Computed values

Compound, System, Functional, Remark, Segregation energy from a substitutional site in bulk Cu (negative if bound) [eV]
Mn at the Σ9 symmetric tilt grain boundary with [11̄0] tilt axis and (221) habit plane in fcc Cu, "substituting for Cu 1.6 Å from the boundary plane, one solute atom per 0.77 nm²", r²SCAN, this method missed its lab check, -0.06